First-principles data

Compound; System; Method; Remark; Segregation-induced change in GB specific resistance [fΩ m²]; Area-specific resistance [fΩ m²]; Mean electron reflection probability [%]; Area-normalised Landauer conductance, G/A [×10¹⁵ S/m²]
W at the (11-21)[1-100] symmetric tilt grain boundary in hcp Ru; substitutional solute on the Ru site, 4.77 atoms nm⁻²; PBEsol + Landauer transport; "the same calculation in r2SCAN missed its lab check on pure metals' clean boundaries; may not be converged"; 0.112; 0.509; 44.3; 0.8705
O at the Σ = 9 (114)[1-10] symmetric tilt grain boundary in bcc Mo; interstitial solute, areal density 2.37 nm⁻²; PBEsol + Landauer transport; the same calculation in r2SCAN missed its lab check on pure metals' clean boundaries; 0.113; 0.955; 54.7; 0.5732
O-decorated Σ13 [001](320) symmetrical tilt boundary in fcc copper; interstitial solute, areal density 1.45 nm⁻²; PBEsol + Landauer transport; "the same calculation in r2SCAN missed its lab check on pure metals' clean boundaries; may not be converged"; 0.163; 0.278; 24.5; 0.8803